bismuth-IV, -0.75% biaxial strain in the (010) plane | HSE06 | computed band-gap energy 0.00 eV [observed: Bi (phase not stated): band gap 0.8 eV (monolayer, planar honeycomb bonded to SiC(0001), topologically nontrivial gap)]
Co3Ni3Cu (space group Cm) | r2SCAN | magnetic moment 1.08 μB per atom
Sn2HfPbO6 (space group P4mm, #99) | r2SCAN | enthalpy of formation -2.16 eV per atom
HfSbS4 (space group C2/m) | HSE06+D3(BJ) | electronic DOS in a window of about ±0.2 eV centered on the Fermi energy 0.224 states/eV per atom
Ta2NbIr3Ga3 (space group Amm2, #38) | PET-MAD-S 1.6 (machine-learned potential) | V/N 15.5 Å^3/atom
Ba2AuP (space group R3m, #160) | N12 | elastic stiffness c33 42.24 GPa | elastic stiffness c44 13.80 GPa | isotropic Poisson ratio (VRH) 0.284 | longitudinal wave speed cL in a polycrystal 2.729 km/s | aggregate shear-wave velocity VS 1.499 km/s | Debye temperature from elastic constants 150.8 K
C6H6N2O2Te (space group P-1) | mBEEF | electron effective mass m* 2.37 m_e
CsK2Ag3C6 (space group C2/m, #12) | MACE-MPA-0 (machine-learned potential) | V/N 26.8 Å^3/atom
MoZrW2C4 (space group P2/m) | r²SCAN+SOC | V/N 10.9 Å^3/atom
TiVO4 (space group I41md, #109) | PBEsol | electronic DOS in a window of about ±0.4 eV centered on the Fermi energy 0.337 states/eV per atom | spin polarization P close to the Fermi level 79.76 % | maximum atom-resolved spin moment 0.944 μ_B
Pb2AlNbO6 (space group Fm-3m, #225), +2.4% uniaxial strain along [110] | GLLB-SC | directionally averaged hole effective mass (harmonic mean) 0.467 m_e
TiVWCo9 (space group R3m, #160), -2.4% biaxial strain in the (11-20) plane | PBEsol | computed band-gap energy 0.00 eV
ordered BeSnP1.5As0.5 (space group C2, #5) | rVV10 | directionally averaged hole effective mass (harmonic mean) 0.197 m_e
LuScH2Br4 (space group P-6, #174) | HSE06+D3 | ρ_calc 5.410 g cm⁻³ | average nearest-neighbor distance 2.426 Å | a-axis lattice constant 6.343 Å | length of lattice vector c 14.31 Å
Ag6Co (space group R-3, #148) | r2SCAN | ρ_calc 10.07 g cm⁻³ | average nearest-neighbor distance 2.807 Å | a-axis lattice constant 7.585 Å | length of lattice vector c 7.014 Å | ⟨dNN⟩ (Co site, 12-fold coordination) 2.850 Å
Ba4Bi2S (space group I4/mmm), at 3 GPa | HSE06 (remark: doubtful: two programs disagree under PBEsol) | electron effective mass m* 0.26 m_e
Y3Fe3Sn (space group Cmcm, #63) | MACE-MPA-0 (machine-learned potential) | lowest zone-center optical phonon frequency (negative if imaginary) 57.19 cm^-1
aluminum sulfide (Al2S3) (space group Pna21, #33) | DD-r²SCANH | strong-absorption onset (α = 10 μm⁻¹) 4.491 eV | reflectance R at λ = 589 nm 17.97 % | real refractive index (589 nm) 2.472 | 589 nm extinction coefficient 0.000 | real refractive index (193 nm) 3.391 | 193 nm extinction coefficient 1.204
silicon diselenide (SiSe2) (space group P21/c, #14), -2% uniaxial strain along [010] | HSE06 | a-axis lattice constant 7.929 Å | unit cell dimension b 7.843 Å | length of lattice vector c 15.99 Å | ρ_calc 3.805 g cm⁻³ | average nearest-neighbor distance 2.281 Å | shortest bond length from Se to its first coordination sphere 2.276 Å [observed: unstrained SiSe2 (Ibam): density 3.65 g/cm³]
Cs5AuO2S (space group P4/mmm, #123) | B1WC | computed band-gap energy 2.53 eV
alpha-magnesium sesquicarbide, at 12 GPa | PBEsol | V/N 11.2 Å^3/atom
CaIrSn2 (space group Cmcm), +1.5% shear strain between [010] and [001] | LDA | electronic DOS in a window of about ±0.2 eV centered on the Fermi energy 0.392 states/eV per atom
AlSnO3 (space group P-31m, #162) | vdW-DF3-opt1 | V/N 13.9 Å^3/atom
CeIr3B (space group Pm-3m, #221) | PBEsol (remark: doubtful) | V/N 15.0 Å^3/atom
Ba4PtPd (space group C2/m, #12) | BEEF-vdW | electronic DOS in a window of about ±0.2 eV centered on the Fermi energy 0.500 states/eV per atom
ZrNi5As (space group P4/mmm, #123) | PBEsol+DMFT | largest long-lived d-shell local moment in the paramagnetic state 0.057 μ_B | largest unscreened (instantaneous) d-shell local moment 1.022 μ_B | quasi-particle mass in units of the bare band mass 1.280
Ag2ZnGeS2Se2 (space group Fmm2) | r2SCAN | electron effective mass m* 0.11 m_e
Co2S (space group Cmcm), at 6 GPa | PBEsol+DMFT | largest long-lived d-shell local moment in the paramagnetic state 0.280 μ_B | largest unscreened (instantaneous) d-shell local moment 1.486 μ_B | quasi-particle mass in units of the bare band mass 1.591
stannite-type Cu2ZnSiTe4, +0.8% biaxial strain in the (001) plane | optB88-vdW | elastic strain energy 0.723 meV per atom | average in-plane stress (σxx + σyy)/2 (tensile > 0) 0.510 GPa
Cs2RbAsF6 (space group Fm-3m, #225), +1.2% biaxial strain in the (110) plane | HSE06 | computed band-gap energy 5.72 eV
La2YSbP (space group Pmc21, #26) | PET-MAD-S 1.6 (machine-learned potential) | enthalpy of formation -1.32 eV per atom
MoCu3Se4 (space group P-43m, #215) | HSE06 (remark: doubtful: a missing or small moment may come from starting with too little spin, or none) | electronic DOS in a window of about ±0.2 eV centered on the Fermi energy 0.687 states/eV per atom